First-principles data

Compound & Case & Method & Remark & Mean Born effective charge of Cd along a [e] & Mean Born effective charge of Cd along b [e] & Mean Born effective charge of Cd along c [e] & Mean Born effective charge of Zr along a [e] & Mean Born effective charge of Zr along b [e] & Mean Born effective charge of Zr along c [e] \\
\hline
perovskite phase of CdZrO$_3$ & R3c, stress-free, axes a$_{pc}$ ≤ b$_{pc}$ ≤ c$_{pc}$ & PBEsol on r2SCAN+rVV10 geometries & not checked against measurements & 2.47 & 2.47 & 2.47 & 5.82 & 5.82 & 5.82 \\